First-principles data

crystal & symmetry & theory & result \\
\hline
Sn2SrS4 & No. 62 & hybrid DFT (HSE06) & calculated minimum direct band gap 2.23 eV; calculated E_gap with SO coupling 2.05 eV; calculated smallest direct gap including spin–orbit coupling (SOC) 2.22 eV \\
Ce2Te7O17Br2 & P2/c & hybrid DFT (HSE06) & calculated minimum direct band gap 2.41 eV; calculated E_gap with SO coupling 2.23 eV; calculated smallest direct gap including spin–orbit coupling (SOC) 2.23 eV \\
UPtSe4 & No. 10 & hybrid DFT (HSE06) & calculated minimum direct band gap 0.81 eV \\
C11H24BrNO2 & P-1 & hybrid DFT (HSE06) & calculated minimum direct band gap 5.82 eV; calculated E_gap with SO coupling 5.71 eV \\